Compound; Space group; Theory; Result
Tl5NpO6 (thallium neptunium oxide); C2/m, #12; r²SCAN; "mean Bader basin volume (Tl) 27.7 Å³; mean Bader basin volume (Np) 13.3 Å³; mean Bader basin volume (O) 14.0 Å³"
Ba3RhCu; P21/m; r²SCAN; "mean Bader basin volume (Ba) 37.4 Å³; mean Bader basin volume (Rh) 37.6 Å³; mean Bader basin volume (Cu) 35.1 Å³"
intermetallic Ba2Ag4Zn3Al; P-4m2, #115; r²SCAN; "mean Bader basin volume (Ba) 27.1 Å³; mean Bader basin volume (Ag) 26.2 Å³; mean Bader basin volume (Zn) 19.2 Å³; mean Bader basin volume (Al) 17.1 Å³"
barium pyroborate (Ba2B2O5); P21/c, #14; r²SCAN; "mean Bader basin volume (Ba) 26.0 Å³; mean Bader basin volume (B) 1.8 Å³; mean Bader basin volume (O) 17.8 Å³"
Li10Zn3Ge4O16; P1, #1; r²SCAN; "mean Bader basin volume (Li) 3.0 Å³; mean Bader basin volume (Zn) 10.8 Å³; mean Bader basin volume (Ge) 7.9 Å³; mean Bader basin volume (O) 16.2 Å³"
Mg2SnN (magnesium tin nitride); P63/mmc, #194; r²SCAN; "mean Bader basin volume (Mg) 5.8 Å³; mean Bader basin volume (Sn) 35.1 Å³; mean Bader basin volume (N) 20.9 Å³"
intermetallic CaSc2Au4Al; R-3m, #166; r²SCAN; "mean Bader basin volume (Ca) 13.3 Å³; mean Bader basin volume (Sc) 11.2 Å³; mean Bader basin volume (Au) 28.2 Å³; mean Bader basin volume (Al) 9.3 Å³"
intermetallic Mg2Ag3Ga8; C2/m, #12; r²SCAN; "mean Bader basin volume (Mg) 7.5 Å³; mean Bader basin volume (Ag) 20.6 Å³; mean Bader basin volume (Ga) 21.3 Å³"